Compound; Space group; Case; Theory; K0 [GPa]; experimental value
HfZr3S8; Pm; -; MACE-MPA-0 (machine-learned potential); 72; -
LaAs; P63/mmc; starting from the wurtzite structure; PBE+D3; 53; LaAs (Fm-3m): bulk modulus = 92 GPa
SiC; P-6m2; -; r²SCAN; 204; SiC (phase not stated): bulk modulus = 221 GPa
WC-type TaAs; -; -; optB88-vdW; 167; -
double perovskite Ba2GdSbO6; -; -; MACE-MPA-0+D3(BJ) (machine-learned potential); 128; -
InGa3Te4; P3m1; lattice fixed to that of InGa3Se4; PET-OMat-S+D3(BJ) (machine-learned potential); 66; -
Ta4VC5; R-3m; -; PET-OMAD-S (machine-learned potential); 301; -
TaNbN2; P4/mmm; -; PET-MAD-S 1.6 (machine-learned potential); 269; -